First-principles data

r2SCAN, harmonic run on Li₃As (lithium arsenide) in P6₃/mmc, no. 194, element: Li finished: root-mean-square displacement of Li along one axis at 298 K by r2SCAN = 0.148 Å